Q: What does r²SCAN give for an O-site vacancy in disilicon dinitride oxide (Cmc2$_{1}$, no. 36) (total magnetic moment 0 μB for q = 0 and 1 μB for q = -1) (remark: such values missed their lab check)?
A: The photoluminescence linewidth at 0 K for recombination of a valence-band hole with the defect in charge state -1 is 0.67 eV.

Q: What does r²SCAN give for a C dangling bond back-bonded to three Si atoms near the interface of SiO$_{2}$ on the polar (0001) and (000-1) faces of 4H-SiC (0.8 Å into the 4H-SiC from interface 2, the C face, (000-1), of 4H-SiC against SiO2, total charge 0, reaction: C-H + H2O → C-OH + H2) (remark: one path at one site in one model; not checked against measurements)?
A: The activation energy of the reverse reaction is 3.67 eV.

Task: estimate the ωB97X-D3(BJ) result for gaseous AlMe(acac) (name: (acetylacetonato)(methyl)aluminium).
Answer: net atomic charge of aluminum in the Hirshfeld scheme 0.28 e, net Hirshfeld charge on the Me ligand -0.21 e, Hirshfeld charge on the 2,4-pentanedionato ligand -0.07 e, Hirshfeld spin population on the Al atom 0.80, methyl Hirshfeld spin population 0.10 and Hirshfeld spin population on the acetylacetonato ligand 0.10

Q: What does PBEsol + Boltzmann transport with a constant mean free path give for K$_{2}$Hg$_{7}$ (P-3m1, no. 164) (r2SCAN lattice parameters and atomic positions) (remark: the same calculation in r2SCAN missed its lab check)?
A: The weak-field ordinary Hall coefficient at 295 K with the magnetic field along the a axis is -1.83 ×10⁻¹⁰ m³/C, the R$_{H}$ (ordinary, B → 0, B ∥ c, T = 295 K, negative if electron-like) is 3.16 ×10⁻¹⁰ m³/C and the orientationally averaged weak-field ordinary Hall coefficient at 295 K is -0.164 ×10⁻¹⁰ m³/C.

Q: What does detailed balance with unit sticking on optB88-vdW//rev-vdW-DF2 give for CH$_{3}$N(CH$_{3}$)CHCHN(CH$_{3}$)CH$_{3}$ on Co(0001) (remark: the same calculation in rev-vdW-DF2 missed its lab check on binding energies)?
A: The log10(k$_{d}$/s⁻¹) for desorption at 200 °C is -0.5, the log10(k$_{d}$/s⁻¹) for desorption at 300 °C is 3.0 and the log10(k$_{d}$/s⁻¹) for desorption at 400 °C is 5.4.

Q: What does PBE0-D3(BJ) give for gaseous NbF4(NMe2)?
A: The permanent electric dipole moment is 4.60 D, the HOMO energy, E$_{HOMO}$ is -8.07 eV, the computed HOMO–LUMO gap is 5.53 eV, the ZPVE is 238.7 kJ mol⁻¹, the standard-state entropy at 298 K is 434 J/(mol K) and the harmonic frequency of the strongest IR band is 667 cm^-1.

Q: What does r²SCAN give for single hydrogen atom at an oxygen vacancy site in amorphous In-Ga-Zn oxide, cation ratio In:Ga:Zn = 3:2:1 (at E$_{F}$ = E$_{CBM}$, against ½O$_{2}$ and ½H$_{2}$) (remark: a learned potential made the glass; not checked against measurements)?
A: The standard deviation of the site-dependent formation energy for the charge state q = +1 is 0.29 eV.

Task: estimate the ωB97M-V//ωB97X-D3(BJ) result for the gas-phase dissociative electron attachment e⁻ + IrOBr2 → IrOBr + Br⁻ (remark: not checked against measurements).
Answer: reaction threshold energy from thermochemistry at 0 K -0.72 eV

Task: estimate the transition-state theory on r2SCAN+rVV10 (no better than guessing on published processes) result for the initial uptake of bis(ethylbenzene)molybdenum after the inhibitor 3-hexyne (100 Pa; a layer with a one-molecule gap in each cell wherever it stays) on bare TiN(100) surface versus an amorphous Al$_{2}$O$_{3}$ surface with 7.2 OH per nm² (P$_{prec}$ = 10 Pa) (remark: this method missed its lab check on sticking probabilities; first steps on ideal surfaces, not a film's selectivity; one patch of a glass that a learned potential made; the slab has a lower form; this approach missed its lab check on selectivity; uptake on Al2O3 may be too low; uptake on TiN(100) is rough).
Answer: log10(rate on TiN(100) / rate on Al$_{2}$O$_{3}$) at 150 °C 0.3

Task: estimate the ωB97M-V//ωB97X-D3(BJ) result for the gas-phase dissociation SnMe3(SiMe3)⁻ → SnMe3⁻ + SiMe3 (remark: not checked against measurements; the ion is at best metastable).
Answer: dissociation energy D_0 0.81 eV

Q: What does RPBE//rev-vdW-DF2 give for SiO adsorbed on W(110) (remark: the same calculation in rev-vdW-DF2 missed its lab check)?
A: The E$_{ad}$ (negative = bound) is -2.78 eV and the formation energy relative to H$_{2}$O(g), SiH$_{4}$(g) and H$_{2}$(g) is -1.42 eV.

Task: estimate the ωB97M-V//ωB97X-D3(BJ) result for gaseous GaCl(PH3) (name: chloro(phosphine)gallium).
Answer: proportion of Ga 4s character in the vertically ionised molecular orbital 41 %, proportion of Cl 3p character in the vertically ionised molecular orbital 27 %, proportion of P 3p character in the vertically ionised molecular orbital 13 %, proportion of Ga 4p character in the vertically ionised molecular orbital 11 % and RMS radius of the orbital vacated by vertical ionization 2.2 Å

Q: What does r²SCAN give for Ag migration by the interstitial mechanism in InGaZnO4 (P2/m) (with its cations ordered, path: the lowest for long-range travel along one line, charge +1) (remark: a rival form or path lies close; not checked against measurements)?
A: The activation energy for migration under hydrostatic strain, volume change -1.5% is 0.318 eV, the diffusion barrier at +2% equibiaxial strain in the (001) plane is 0.123 eV and the E$_{m}$ under [100] uniaxial stress at -1% strain is 0.480 eV.

Task: estimate the rev-vdW-DF2 result for solid Hf(C5H5)(NMe2)2Cl (hypothetical P21/c molecular crystal with 4 formula units in the primitive cell, packing taken from the Ti analog).
Answer: ρ 2.028 g/cc and unit-cell length along the unique axis 11.127 Å

Task: estimate the r2SCAN+rVV10//rev-vdW-DF2 result for breakdown of SiHOH already adsorbed on ruthenium (0001) into OH* and SiH* (remark: the same calculation in rev-vdW-DF2 missed its lab check; a bond is so stretched that an adsorbate may be little more than its pieces; the barrier may be far too high, as the path may not begin at the reactant's lowest pose).
Answer: activation energy from the adsorbed reactant 1.48 eV

Task: estimate the optB88-vdW on rev-vdW-DF2 geometries result for an ordered monolayer of the thiol C10H5F17S (R-SH → RS* + ½ H2, R = 1H,1H,2H,2H-perfluorodecyl) on bare Au(111) (remark: not checked against measurements; without the metal adatoms that real thiolates bind; without the herringbone reconstruction; a small difference, which magnifies errors).
Answer: differential reaction energy per molecule from 2.29 to 2.75 molecules/nm² (negative = favorable) -1.7 eV and differential reaction energy per molecule from 2.75 to 3.43 molecules/nm² (negative = favorable) -1.6 eV

Q: What does ωB97X-D3(BJ) give for gaseous MgCl(SH)⁻ (doublet, anion of: chloro(sulfanyl)magnesium)?
A: The zero point energy (ZPE) is 0.263 eV.

Q: What does r2SCAN ΔSCF on HSE06+D3(BJ) geometries give for an Al atom (bonded to 4 O at 1.70 to 1.81 Å; 2.0 Å into the amorphous Al2O3 from the interface) in a stack of Al$_{2}$O$_{3}$ (amorphous) on MoS$_{2}$ (monolayer) (remark: atoms' shifts narrowly missed their lab check; one small model of the interface; the frozen core made Al's shifts 12% off in test molecules)?
A: The E$_{B}$ − ⟨E$_{B}$⟩ for Al 2p (average taken inside the amorphous Al$_{2}$O$_{3}$) is -0.82 eV.

Task: estimate the ωB97M-V//ωB97X-D3(BJ) result for AsO⁻ → O⁻ + As (gas phase) (remark: not checked against measurements).
Answer: dissociation energy D_0 4.67 eV

Task: estimate the HSE06 result for Sb on Ga's site in zinc-blende GaP (F-43m).
Answer: nearest-neighbor Sb-P distance (charge state -1) 2.55 Å and displacement of Sb from the lattice site in charge state -1 0.81 Å

Q: What does r²SCAN give for P on Si's site in beta-Si3N4 (P63/m) (charge +1)?
A: The net Bader charge of one nitrogen atom located 3.4 Å from the centre of the defect is -2.31 e.

Q: What does HSE06 ΔSCF on r2SCAN+rVV10 geometries give for an F atom (in F2Si; bonded to Si; one of 2 alike) of reacted SiF2 (inserted into a surface Si-Si bond) on Si(100)-(2×1):H with H–Si–Si–H dimers (adsorbed at an areal density of 0.85/nm²) (remark: not checked against measurements; other products may be lower)?
A: The ΔBE(F 1s) vs. F bonded to Si in SiF$_{2}$(g) is -2.44 eV.

Task: estimate the RPBE result for D023 zirconium trialuminide (tetragonal D0₂₃ phase, Pearson symbol tI16).
Answer: cell parameter a 4.0425 Å and c-axis lattice parameter 17.4326 Å
In experiments on it, a = 4.01, c = 17.29 Å (ZrAl3 type (D0_23)).

Task: estimate the transition-state theory on r2SCAN+rVV10 result for the reaction Ru(dmbd)(CO)3 → Ru(dmbd)(CO)2* + CO (Ru(dmbd)(CO)3 = tricarbonyl(2,3-dimethylbutadiene)ruthenium) at a full inhibitor layer of bis(dimethylamino)dimethylsilane (bound by SiMe2(NMe2)2 + H* → SiC4H12N* + C2H7N; 0.7 per nm²) on methylated amorphous SiO2 (a model of SiOCH), with 2.8 Si-CH3 and 1.4 OH per nm² (1.45 nm² cell, gas at 10 Pa) (remark: not checked against measurements; a spectator ligand has slipped on or left its metal; from a constrained structure, not a true saddle; one patch of a glass that a learned potential made; the constraint may raise the top; the slab may have a lower form; the true top may be higher; with estimated vibrations).
Answer: log10 of net reaction events per site per second at 150 °C, disregarding competing reactions -29.3, log10 of net reaction events per site per second at 250 °C, disregarding competing reactions -24.0 and log10 of net reaction events per site per second at 350 °C, disregarding competing reactions -20.4